{"compound": "TaCrGe", "space_group": "No. 189", "method": "r²SCAN", "saturation magnetization [T]": 0.59, "spin polarisation at the Fermi level [%]": 54}
{"compound": "Ba4Sr3", "space_group": "No. 139", "method": "r²SCAN", "saturation magnetization [T]": 0.007, "spin polarisation at the Fermi level [%]": 25}
{"compound": "Cr2FeAl", "space_group": "No. 216", "method": "r²SCAN", "saturation magnetization [T]": 0.23}
{"compound": "TaNiRuPt", "space_group": "No. 47", "method": "r²SCAN", "saturation magnetization [T]": 0.14, "spin polarisation at the Fermi level [%]": -40}
{"compound": "Rb3Tl3CrBr8", "space_group": "No. 12", "method": "r2SCAN+U+rVV10", "saturation magnetization [T]": 0.080}
{"compound": "Mn3Co4Sb", "space_group": "I4/mmm", "method": "r²SCAN", "saturation magnetization [T]": 1.65, "spin polarisation at the Fermi level [%]": 96}
{"compound": "KLiU2S4", "space_group": "No. 63", "method": "r²SCAN", "saturation magnetization [T]": 0.35}
{"compound": "NpPuBr5", "space_group": "No. 11", "method": "r2SCAN+rVV10", "saturation magnetization [T]": 0.54}
{"compound": "RbNa2Pu2O7", "space_group": "No. 63", "method": "r²SCAN", "saturation magnetization [T]": 0.32}
{"compound": "Fe2Ti3V(PO4)6", "space_group": "No. 1", "method": "r2SCAN+U", "saturation magnetization [T]": 0.13}
{"compound": "CrCoRuGe", "space_group": "F-43m", "method": "r²SCAN", "saturation magnetization [T]": 0.70, "spin polarisation at the Fermi level [%]": 89}
{"compound": "Ce2MgNi2", "space_group": "P4/mbm", "method": "r²SCAN", "saturation magnetization [T]": 0.13, "spin polarisation at the Fermi level [%]": 34}
{"compound": "K3CrS4", "space_group": "No. 42", "method": "r2SCAN+rVV10", "saturation magnetization [T]": 0.054, "spin polarisation at the Fermi level [%]": 100}
{"compound": "MnCr2Se6", "space_group": "C2/m", "method": "r2SCAN+rVV10", "saturation magnetization [T]": 0.48, "spin polarisation at the Fermi level [%]": 50}
{"compound": "Mn5TiO12", "space_group": "No. 12", "method": "r2SCAN+U+rVV10", "saturation magnetization [T]": 0.92}
{"compound": "V13Mn2", "space_group": "No. 2", "method": "r²SCAN", "saturation magnetization [T]": 0.17, "spin polarisation at the Fermi level [%]": -10}